Task: estimate the r2SCAN meta-GGA result for Ti3CuC2 (P63/mmc).
Answer: B0 163 GPa